First-principles data

hydrogen-terminated silicon (111) surface with one H on each topmost atom, one impact of a neutral 25 eV Ar atom, incident along the normal, aimed at a point 0.1 Å from the highest Si atom, on a line that passes 0.10 Å from H 1.5 Å above the top and 0.10 Å from Si at the top, slab at 0 K, depths below the host's highest atom, negative above it by r2SCAN molecular dynamics (remark: one trajectory, not a mean) → projectile kinetic energy Ek at time 35.1 fs 8.60 eV, projectile kinetic energy Ek at time 46.7 fs 3.69 eV, projectile kinetic energy Ek at time 112.8 fs 0.01 eV, projectile kinetic energy Ek at time 195.2 fs 0.23 eV, projectile kinetic energy Ek at time 273.1 fs 2.47 eV, projectile kinetic energy Ek at time 308.8 fs 2.54 eV
bare Mo(110), one impact of a neutral 25 eV Xe atom, incident along the normal, aimed at a point 0.1 Å from the highest Mo atom, on a line that passes 0.10 Å from Mo at the top and 1.47 Å from Mo 2.1 Å below the top, slab at 0 K, depths below the host's highest atom, negative above it by r2SCAN molecular dynamics (remark: the total energy wasn't well conserved; one trajectory, not a mean) → projectile kinetic energy Ek at time 1.3 fs 25.05 eV, projectile kinetic energy Ek at time 11.6 fs 25.08 eV, projectile kinetic energy Ek at time 22.3 fs 25.08 eV, projectile kinetic energy Ek at time 33 fs 24.58 eV, projectile kinetic energy Ek at time 44.2 fs 18.34 eV, projectile kinetic energy Ek at time 52.2 fs 6.39 eV
bare α-quartz SiO₂(0001) with a siloxane-bridged termination, one impact of a neutral 50 eV Ar atom, incident along the normal, on a line that passes 1.66 Å from O at the top and 1.59 Å from O 0.2 Å below the top, slab at 0 K, depths below the host's highest atom, negative above it by r2SCAN molecular dynamics (remark: the total energy wasn't well conserved; one trajectory, not a mean) → projectile kinetic energy Ek at time 0.8 fs 50.02 eV, projectile kinetic energy Ek at time 5 fs 49.82 eV, projectile kinetic energy Ek at time 9.2 fs 48.50 eV, projectile kinetic energy Ek at time 13.5 fs 43.54 eV, projectile kinetic energy Ek at time 18.2 fs 35.56 eV, projectile kinetic energy Ek at time 23.3 fs 32.81 eV
Cu(111) without adsorbates, one impact of a neutral 50 eV Ar atom, incident at 30° from the normal, on a line that passes 0.53 Å from Cu at the top and 1.92 Å from Cu at the top, slab at 0 K, depths below the host's highest atom, negative above it by r2SCAN molecular dynamics (remark: one trajectory, not a mean) → projectile kinetic energy Ek at time 0.8 fs 50.02 eV, projectile kinetic energy Ek at time 5 fs 49.97 eV, projectile kinetic energy Ek at time 9.2 fs 49.81 eV, projectile kinetic energy Ek at time 13.4 fs 49.22 eV, projectile kinetic energy Ek at time 17.6 fs 47.27 eV, projectile kinetic energy Ek at time 22.1 fs 35.36 eV
slab of Si₀.₅Ge₀.₅(100)-(2×1) with one Cl at each end of every surface dimer, one impact of a neutral 50 eV Ar atom, incident along the normal, aimed at a point 0.1 Å from the highest atom, which is Cl, on a line that passes 0.10 Å from Cl 2.0 Å above the top and 0.75 Å from Ge at the top, slab at 0 K, depths below the host's highest atom, negative above it by r2SCAN molecular dynamics (remark: one trajectory, not a mean) → projectile kinetic energy Ek at time 46.7 fs 1.43 eV, projectile kinetic energy Ek at time 71 fs 1.42 eV, projectile kinetic energy Ek at time 94.2 fs 1.42 eV, projectile kinetic energy Ek at time 117.7 fs 1.42 eV, projectile kinetic energy Ek at time 141 fs 1.43 eV
reconstructed bare β-Si₃N₄(0001), one impact of a neutral 15 eV Ar atom, incident along the normal, aimed at a point 0.1 Å from the highest atom, which is N, on a line that passes 0.10 Å from N at the top and 1.47 Å from Si 0.6 Å below the top, slab at 0 K, depths below the host's highest atom, negative above it by r2SCAN molecular dynamics (remark: one trajectory, not a mean) → projectile kinetic energy Ek at time 1.3 fs 15.00 eV, projectile kinetic energy Ek at time 8.9 fs 14.79 eV, projectile kinetic energy Ek at time 16.8 fs 13.03 eV, projectile kinetic energy Ek at time 25.9 fs 6.12 eV, projectile kinetic energy Ek at time 50.4 fs 0.33 eV, projectile kinetic energy Ek at time 92.4 fs 1.22 eV